Calculated properties

Calculations on a gain peak (mostly the O-H stretch of hydrogen-bonded OH bonded to Si) in the infrared difference spectrum (after less before, reacting groups only, field normal to the surface, 20 cm-1 line width) of the step O-H* + SiMe3(NC4H8) → O-SiMe2(NC4H8)* + CH4 on α-cristobalite SiO2(101) surface with 4.9 single silanol groups per nm² (cell area 1.6 nm²) with r2SCAN+rVV10 (remark: not checked against measurements; the product may have lower forms) yield an infrared intensity gained (per cell, as that of one line of the same height) of 1200 km/mol.